Simulation summary

crystal; system; method; remark; lowest harmonic wavenumber [cm-1]
gaseous Ag(C10H10F7O2)(PEt3) (C10H10F7O2 has SMILES CC(C)(C)C(=O)C=C([O-])C(F)(F)C(F)(F)C(F)(F)F); from the crystal with space group Pbcn, 8 formula units per primitive cell; rev-vdW-DF2; -; 8
gaseous Ga2(C7H10F6NO2)2(Me)4 (C7H10F6NO2 has SMILES COCCNCC([O-])(C(F)(F)F)C(F)(F)F); from the solid, SG P21/c, 2 formula units in the primitive cell, packing transferred from the In analogue (hypothetical); rev-vdW-DF2; the molecule's bonds changed as the crystal relaxed, so its structure may be wrong; 12
gaseous Al(hfac)3; from the solid, SG P21/c, 4 formula units in the primitive cell, packing transferred from the Cr analogue (hypothetical); rev-vdW-DF2; -; 5